Task: estimate the r²SCAN result for Sc6BSe5 (C2/m).
Answer: Sc 3d partial density of states at the Fermi level per eV per Sc atom 0.88, B 2p partial density of states at the Fermi level per eV per B atom 0.060 and Se 4p partial density of states at the Fermi level per eV per Se atom 0.054

Task: estimate the r²SCAN result for ScTiRh2 (P4/mmm).
Answer: Sc 3d partial density of states at the Fermi level per eV per Sc atom 0.47, Ti 3d partial density of states at the Fermi level per eV per Ti atom 1.09 and Rh 4d partial density of states at the Fermi level per eV per Rh atom 0.42

Q: What does r²SCAN+rVV10 give for Sr4Sb2N (I4/mmm)?
A: The Sr 4d partial density of states at the Fermi level per eV per Sr atom is 0.16, the Sb 5s partial density of states at the Fermi level per eV per Sb atom is 0.004, the Sb 5p partial density of states at the Fermi level per eV per Sb atom is 0.79 and the N 2p partial density of states at the Fermi level per eV per N atom is 1.16.

Q: What does r²SCAN give for Zr4Pt2O (I4/mmm)?
A: The Zr 4d partial density of states at the Fermi level per eV per Zr atom is 0.52, the Pt 5d partial density of states at the Fermi level per eV per Pt atom is 0.10 and the O 2p partial density of states at the Fermi level per eV per O atom is 0.016.